DFT results

compound	system	theory	remark	result
adsorbed SiF<sub>4</sub> on Pt(111)	-	r²SCAN+rVV10//rev-vdW-DF2	the same calculation in rev-vdW-DF2 missed its lab check	adsorption energy (negative if bound) -0.34 eV; formation energy (against HF(g), SiH4(g) and H2(g)) -5.87 eV
Ga<sub>2</sub>O<sub>3</sub> (amorphous)	Ga atom (with a share of the trapped electrons; neighbours O at 1.89, 2.02, 2.10 and 2.10 Å; nearest metal Ga at 2.54 Å; 1.51 Å from the defect) at an O vacancy holding one H (charge -1; as H on metal; the missing O was bonded to 3 Ga; nearest metals Ga at 1.4 Å, Ga at 1.5 Å, Ga at 2.6 Å, Ga at 2.8 Å and Ga at 3.4 Å)	r2SCAN	a learned potential made the glass; the structure isn't a minimum in HSE06; metals trap two of the electrons	gain of s electrons in the atom's sphere (relative to the same atom without the defect) 0.09